[PET-MAD-S 1.6 (machine-learned potential)] β-HfMo2O8, -1% biaxial strain parallel to (001) (remark: without LO-TO splitting): highest phonon wavenumber at q = 0 (without LO–TO splitting) = 980 cm⁻¹
[MEAM (force field)] V4Ni (C2/m), -3% biaxial strain in the (001) plane (remark: without LO-TO splitting): highest phonon wavenumber at q = 0 (without LO–TO splitting) = 347 cm⁻¹
[r²SCAN+D3(BJ)] WSTe (R3m), +2% biaxial strain in the (0001) plane, other dimensions held (remark: without LO-TO splitting): highest phonon wavenumber at q = 0 (without LO–TO splitting) = 394 cm⁻¹
[r²SCAN+rVV10] Zr2SnS6 (C2/m), lattice fixed to that of Zr2TiS6 (remark: without LO-TO splitting): highest phonon wavenumber at q = 0 (without LO–TO splitting) = 356 cm⁻¹
[PBEsol+SOC] NaIH6 (R-3m) (remark: without LO-TO splitting): highest phonon wavenumber at q = 0 (without LO–TO splitting) = 1570 cm⁻¹
[PET-OMat-S (machine-learned potential)] Nb3W (Pm-3n), [001], [110] shear strain component = +3.38% (remark: without LO-TO splitting): highest phonon wavenumber at q = 0 (without LO–TO splitting) = 297 cm⁻¹
[PBEsol] MgHgS2 (P-4m2), at 2 GPa (remark: without LO-TO splitting): highest phonon wavenumber at q = 0 (without LO–TO splitting) = 370 cm⁻¹
[r²SCAN+D3(BJ)-ATM] BaSrLa4Cd2O10 (I422), lattice fixed to that of BaSrLa4Zn2O10 (remark: without LO-TO splitting): highest phonon wavenumber at q = 0 (without LO–TO splitting) = 696 cm⁻¹